First-principles data

Mg on W's site in amorphous Ta40W35Si25, mean over sites | PBEsol on r²SCAN geometries (remark: not checked against measurements; a learned potential made the glass; only 2 sites gave a value) | substitution energy (against bulk Mg and bulk W) 0.86 eV
monoclinic ZrO2 [P21/c], Ir on Zr's site, net spin 2 μB at charge +1 and 1 μB at charge 0 | HSE06 + one-dimensional multiphonon theory (remark: the spin is unsure; the host also self-traps holes; from an extrapolated curve; depends on where the coupling is taken; such values missed their lab check badly, and real capture can be far faster) | direct multiphonon capture cross-section at 300 K (hole capture at charge 0) 3.3e-18 cm² | direct multiphonon capture cross-section at 150 K (hole capture at charge 0) 2e-18 cm² | direct multiphonon capture cross-section at 450 K (hole capture at charge 0) 6.8e-18 cm² | direct multiphonon capture coefficient at 300 K (hole capture at charge 0) 2.1e-11 cm³/s | activation energy of the capture cross-section near 300 K (hole capture at charge 0) 0.04 eV
an O vacancy near the interface of SiO2 on the polar faces of 4H-SiC (model 3), 4.4 Å into the amorphous SiO2 from interface 2, the C face, (000-1), of 4H-SiC against SiO2, at a site bonded to 2 Si, Fermi level at the VBM of 4H-SiC, against O2 molecules | r²SCAN (remark: one site in one model; not checked against measurements) | formation energy (charge +2) 7.13 eV | formation energy (charge +1) 7.19 eV | formation energy (charge 0) 5.39 eV
hexagonal La2O3 [P-3m1], Ge on La's site next to a vacancy of O, charge +3, on the O site with 6 La at 2.73 Å and the O site with 4 La at 2.37 to 2.45 Å, atom: Ge with 4 O at 1.78 to 1.80 Å, part of the defect | PBEsol ΔSCF on r²SCAN geometries (remark: such values missed their lab check) | core-level Ge 2p binding-energy shift (relative to Ge on La's site at charge +1) 0.11 eV